First-principles data

1. cubic rhodium metal (space group Fm-3m, No. 225), (111) cleavage with Zn replacing Rh atoms at the fracture plane, 4.0 Zn atoms/nm² (1 per 4 primitive surface cells), charge-neutral supercell, cleaved between atomic layers 2.19 Å apart: r²SCAN+rVV10 on r²SCAN geometries (remark: not checked against measurements; r2SCAN probably overstates the clean faces' magnetism) relaxed work of separation (both faces together) 5.06 J/m²
2. diamond cubic silicon, Rh interstitial defect, charge +1, spin 1, about Td symmetry, nucleus: Si with 4 Si at 2.33 to 2.35 Å, 4.82 Å from the atom with the most spin, mean of 4 alike: r²SCAN on HSE06 geometries net spin on the atom (in its Voronoi cell) 0.001 electrons
3. a-InGaZnO (In:Ga:Zn = 4:1:1), O atom (bonded to 4 In; to 3 In without the defect; 3.32 Å from the defect) at an O vacancy holding one H (charge -1; as H on metal; the missing O was bonded to 4 In; nearest metals In at 1.6 Å, In at 2.0 Å, In at 2.3 Å, In at 2.7 Å and In at 3.8 Å): HSE06 on r²SCAN geometries (remark: such values missed their lab check; a learned potential made the glass; it may ionize in a larger cell; metals trap two of the electrons, and in HSE06 such forms are almost never as stable as charge +1) quadrupole coupling C_Q of ¹⁷O 2.70 MHz
4. bare Ta(110) slab, surface Ta atom (bonded to H and 10 Ta, and to C and Cl of the adsorbate; 0.1 Å above the adsorbate-free surface's top heavy atom) beside reacted AlMe2Cl (split into C2H5Al (on Ta), H (on Ta) and Cl (on Ta)), at a coverage of 0.81/nm²: PBEsol ΔSCF on r²SCAN+rVV10 geometries (remark: its lab check passed, but had no case like this; other products may be lower) core-level Ta 4f7/2 binding energy (from the Fermi level, calibrated to one measured line) 22.37 eV, core-level Ta 4f7/2 binding-energy shift (relative to the substrate's own line) 0.80 eV
5. the aqueous cleavage of the Sn-O bond of SnF3-OSn(OH)3 (a cluster model of SnO2) by H3PO4, 3 further explicit waters, etchant at 1 mol/L, a path on which the metal first binds the new group: LC-ωPBE-D3(BJ)/SMD//B3LYP-D4 (remark: this method missed its lab check; includes the metal's uptake of water; the metal may hold too few waters; forms with a further bridge, which can be much lower, were left out) Gibbs energy of the reactant complex relative to the separated reactants (25 °C) -141.5 kJ/mol, Gibbs energy of the intermediate relative to the separated reactants (with the bond whole and a new group other than water on the metal, 25 °C) -182.7 kJ/mol, Gibbs energy of the product complex relative to the separated reactants (25 °C) -150.2 kJ/mol
6. monolayer GaSe on a polar monolayer of α-In2Se3-type In2Te3, 2×2 on √3×√3 cells, rotated by 30°, the polar layer strained to fit, the polar layer's dipole away from GaSe, which lies on its sixfold side: rev-vdW-DF2 (remark: not checked against measurements) conduction band offset (GaSe's edge minus the polar layer's) 1.128 eV, conduction band edge of GaSe relative to the vacuum below the polar layer -3.087 eV
7. amorphous In-Ga oxide (In:Ga = 1:2), O atom (bonded to 2 In and 1 Ga; 3.72 Å from the defect) at an O vacancy holding one H (charge -1; as H on metal; the missing O was bonded to 2 In and 1 Ga; nearest metals Ga at 1.6 Å, In at 2.4 Å, In at 2.5 Å, Ga at 3.2 Å and Ga at 3.4 Å): r²SCAN (remark: such values missed their lab check; a learned potential made the glass; metals trap two of the electrons, and in HSE06 such forms are almost never as stable as charge +1; includes a lasting rearrangement of the glass) quadrupole coupling C_Q of ¹⁷O 5.27 MHz, field-gradient asymmetry η 0.34
8. heavily phosphorus-doped Si3Ge (P-4m2, doping concentration 1.9 × 10²⁰ cm⁻³, 0.521% of the Si sublattice), ordered alloy, neutral dopants repeated periodically, site with 4 Si neighbors, r2SCAN lattice constants of the undoped host, site symmetry -42m, SOC neglected: LAK on r²SCAN geometries (remark: not checked against measurements) calculated band gap of the undoped host 0.929 eV
9. 2H-aluminum nitride, defect pair of Ca replacing Al and Hf replacing Al, lowest-energy configuration for each charge state: HSE06 (remark: its two charges lie on unlike sites or axes; not checked against measurements) transition level above valence band (+1/0) 0.61 eV, pressure coefficient of the transition level's height above the valence band (+1/0) 2 meV/GPa, pressure coefficient of the transition level's depth below the conduction band (+1/0) 41 meV/GPa
10. CH3NCH2_ads → CH3NCH_ads + H_ads on aluminum-terminated NiAl(100): optB88-vdW//rev-vdW-DF2 (remark: not checked against measurements) reaction energy (each species adsorbed separately) -0.35 eV
11. tetragonal zirconium trialuminide (space group I4/mmm, No. 139), free-standing [110] NW (diameter 0.96 nm), Strukturbericht D0₂₃, 24 atoms per translational repeat, stoichiometry Al18Zr6: RPBE on rescaled r²SCAN geometries (remark: this method missed its lab check on elements' work functions) work function 3.92 eV
12. a-InGaZnO (In:Ga:Zn = 2:3:1), Ga atom (bonded to 4 O at 1.83 to 1.89 Å) (the higher in coupling of 2 such), pristine structure from quench run 7: r²SCAN (remark: such values missed their lab check; a learned potential made the glass) quadrupole coupling C_Q of ⁷¹Ga 20.6 MHz, field-gradient asymmetry η 0.78